HgSiN<sub>2</sub> (Pna2<sub>1</sub>), at 2.5 GPa by r2SCAN+rVV10 (remark: doubtful: it includes the strain energy of another functional's geometry) → enthalpy relative to the I-42d structure 6.56 meV/atom